Calculated properties

Task: estimate the DFT (PBEsol) result for orthorhombic Ti2N2O (space group Cmc21).
Answer: elastic Debye temperature θD 415.4 K

Q: What does PBEsol+SOC give for a sheet of GeSe?
A: The electron affinity χ is 3.53 eV.

In experiments on LiF (Fm-3m), the surface energy is 0.34 J/m² (single crystal, solid-vapour).
Q: What does r2SCAN meta-GGA give for rock-salt LiF(110) (4.3 Å thick)?
A: The surface formation energy is 0.99 J/m2.

Q: What does r2SCAN meta-GGA give for cubic NiSbS (space group P213)?
A: The electronic density of states near the Fermi level (within about 0.4 eV) is 0.455 states/eV per atom.

Q: What does revPBE give for a sheet of Cr2ICl5 (remark: doubtful: it includes the strain energy of another functional's geometry)?
A: The enthalpy of mixing from the two-dimensional end members CrCl3 and CrI3 of the same structure type is 10.78 meV/atom.

In the lab, NiSi (Pnma) shows a work function of 4.7 eV.
Q: What does DFT (PBEsol) give for MnP-type NiSi(100) (10.2 Å thick)?
A: The work function is 4.87 eV.

Task: estimate the DFT (PBEsol) result for monoclinic TiSn3S4Te2Se2 (space group Cm).
Answer: mass density 5.103 g/cc, avg. NN distance rNN 2.567 angstrom, a 12.93 angstrom, b lattice parameter 7.913 angstrom, lattice parameter c 7.214 angstrom and β angle of the conventional unit cell 123.5 °

Q: What does DFT (PBEsol) give for a Sn_Al center (next to 8 Al, 2 W and 2 Zr) in monoclinic Zr-W-Al compound ZrWAl6 (space group C2/m) (2.78% Sn doping, +1% biaxial strain in the (001) plane ({101} in the parent tetragonal cell))?
A: The a is 9.490 angstrom, the b lattice parameter is 3.883 angstrom, the lattice parameter c is 7.685 angstrom, the average nearest-neighbor distance at the 12-coordinate dopant site is 2.911 angstrom and the change in average atomic volume is 0.377 %.

Q: What does DFT (PBEsol) give for monoclinic La-In-Ga compound La2InGa11 (space group Cm) (remark: doubtful: the cell and its end members may not have kept one structure)?
A: The E_mix (ref. LaIn6 and LaGa6, both P4/nbm) is 1.219 meV/atom.

Q: What does HSE06@PBE give for fergusonite YNbO4(110) (14.4 Å thick)?
A: The electron affinity χ is 1.18 eV.

Q: What does DFT-LDA give for a neutral Y vacancy in YCo2Ge2 (space group I4/mmm) (25-atom cell, from the pure elements) (remark: doubtful: it includes the strain energy of another functional's geometry)?
A: The formation enthalpy is 4.30 eV.

Task: estimate the r2SCAN meta-GGA result for a (110) film of Mg-Ti-Ag-Tl compound MgTiAgTl (~10 Å thick, outermost Tl replaced by Ga).
Answer: magnetic moment 0.31 μB/atom